Q: What does r2SCAN give for an O atom (bonded to 1 In, 1 Ga and 2 Zn; 2.88 Å from the defect) at an O vacancy holding two H (charge 0; as two H on metals; the missing O was bonded to 3 Ga; nearest metals Ga at 1.6 Å, Ga at 2.1 Å, Ga at 2.8 Å, Ga at 2.9 Å and Zn at 3.3 Å) in a-InGaZnO4 model prepared by cooling at 3 K/ps (remark: such values missed their lab check; a learned potential made the glass; includes a lasting rearrangement of the glass)?
A: The quadrupole coupling C_Q of ¹⁷O is -2.63 MHz and the field-gradient asymmetry η is 0.57.